Simulation summary

AgZnF4 in No. 14
functional: r2SCAN meta-GGA
phonon free energy at 50 K: 43 meV atom⁻¹
phonon free energy at 100 K: 40 meV atom⁻¹
phonon free energy at 200 K: 25 meV atom⁻¹
phonon free energy at 298 K: 0.0 meV atom⁻¹
phonon free energy at 600 K: -116 meV atom⁻¹
phonon free energy at 1000 K: -328 meV atom⁻¹

ZnMn4O8 in No. 166
functional: r²SCAN+U
phonon free energy at 50 K: 71 meV atom⁻¹
phonon free energy at 100 K: 70 meV atom⁻¹
phonon free energy at 200 K: 63 meV atom⁻¹
phonon free energy at 298 K: 49 meV atom⁻¹
phonon free energy at 600 K: -28 meV atom⁻¹
phonon free energy at 1000 K: -185 meV atom⁻¹